Computed values

| Crystal | Symmetry | Method | Result | experiment |
|---|---|---|---|---|
| skutterudite CeRu4Sb12 | - | r2SCAN | density 8.21 g/cm^3; energy relative to competing phases -24 meV/atom; energy of cohesion 3.91 eV per atom; electronic DOS g(E_F) 0.31 per eV per atom | - |
| WGe2 | I4/mmm | r2SCAN | density 12.10 g/cm^3; energy relative to competing phases 129 meV/atom; energy of cohesion 5.11 eV per atom; electronic DOS g(E_F) 0.20 per eV per atom | density = 12.1 g/cm³ (MoSi2 type, X-ray density, Ge-rich limit of homogeneity range, X-ray powder diffraction) |
| Cu2GaBS4 | I-4 | r²SCAN+rVV10 | density 4.33 g/cm^3; energy relative to competing phases 9 meV/atom; energy of cohesion 4.32 eV per atom | - |
| LaNiPt3B | P6/mmm | r2SCAN | density 13.87 g/cm^3; energy of cohesion 6.07 eV per atom; electronic DOS g(E_F) 0.37 per eV per atom | - |
| zinc-blende AlP | - | r2SCAN | density 2.34 g/cm^3; energy relative to competing phases -587 meV/atom; energy of cohesion 4.23 eV per atom | density = 2.42 g/cm³, cohesive energy = 4.26 eV per atom (bulk 3D crystal) |
| FeCo3Ni3 | R3 | r2SCAN | density 9.01 g/cm^3; energy relative to competing phases 50 meV/atom; energy of cohesion 4.72 eV per atom; electronic DOS g(E_F) 0.81 per eV per atom | - |
| Cs3AsS4 | I-43m | r²SCAN+rVV10 | density 3.54 g/cm^3; energy relative to competing phases 78 meV/atom; energy of cohesion 3.25 eV per atom | - |
| LaCCl | C2/m | r²SCAN+rVV10 | density 4.48 g/cm^3; energy relative to competing phases 32 meV/atom; energy of cohesion 5.95 eV per atom; electronic DOS g(E_F) 0.35 per eV per atom | - |
| K2Ga3 | I4/mmm | r2SCAN | density 3.49 g/cm^3; energy relative to competing phases -24 meV/atom; energy of cohesion 2.28 eV per atom | - |
| Li2CdGeS4 | I-4 | r2SCAN | density 3.16 g/cm^3; energy relative to competing phases 10 meV/atom; energy of cohesion 3.48 eV per atom | - |
| Pb5Bi2S8 | C2/m | r²SCAN+rVV10 | density 7.23 g/cm^3; energy relative to competing phases 13 meV/atom; energy of cohesion 3.58 eV per atom | - |
| Mg2SiO4 | P-3m1 | r2SCAN | density 3.20 g/cm^3; energy relative to competing phases 66 meV/atom; energy of cohesion 5.79 eV per atom | Mg2SiO4 (forsterite, Pnma): density = 3.214 g/cm³ (298 K) |
| NaSi2O4(OH) | C2/m | r2SCAN | density 2.49 g/cm^3; energy relative to competing phases 16 meV/atom; energy of cohesion 5.53 eV per atom | - |
| NaCaMnO4 | Cmcm | r²SCAN+U | density 3.18 g/cm^3; energy relative to competing phases 36 meV/atom | - |
| AcGaO3 | Pm-3m | r2SCAN | density 9.33 g/cm^3; energy relative to competing phases -43 meV/atom; energy of cohesion 5.94 eV per atom | - |
| full-Heusler Rh2MnPb | - | r2SCAN | density 12.10 g/cm^3; energy relative to competing phases 4 meV/atom; energy of cohesion 4.52 eV per atom; electronic DOS g(E_F) 0.32 per eV per atom | - |
| cochromite (CoCr2O4) | - | r2SCAN | density 5.24 g/cm^3; energy relative to competing phases -42 meV/atom; energy of cohesion 5.42 eV per atom | density = 5.26 g/cm³ (spinel, X-ray density) |
| La3AlO6 | Cmc2_1 | r2SCAN | density 5.76 g/cm^3; energy relative to competing phases 23 meV/atom; energy of cohesion 6.87 eV per atom | - |
| LiBeN | P2_1/c | r2SCAN | density 1.97 g/cm^3; energy relative to competing phases -84 meV/atom; energy of cohesion 4.39 eV per atom | - |
| Ti2CN | R-3m | r2SCAN | density 5.16 g/cm^3; energy relative to competing phases 8 meV/atom; energy of cohesion 6.94 eV per atom; electronic DOS g(E_F) 0.33 per eV per atom | - |
| AgSn3Te4 | P2/c | r²SCAN+rVV10 | density 6.88 g/cm^3; energy relative to competing phases 18 meV/atom; energy of cohesion 3.18 eV per atom; electronic DOS g(E_F) 0.43 per eV per atom | - |
| Li2BiTe3 | P-1 | r2SCAN | density 5.48 g/cm^3; energy relative to competing phases 79 meV/atom; energy of cohesion 2.67 eV per atom | - |
| YMoC2 | Pnma | PBEsol | density 6.84 g/cm^3; energy relative to competing phases 37 meV/atom; electronic DOS g(E_F) 0.38 per eV per atom | - |
| 2H-BaCoO3 | - | r2SCAN | density 6.22 g/cm^3; energy relative to competing phases -61 meV/atom; energy of cohesion 5.11 eV per atom; electronic DOS g(E_F) 0.50 per eV per atom | density = 6.1 g/cm³ (BaNiO3 type) |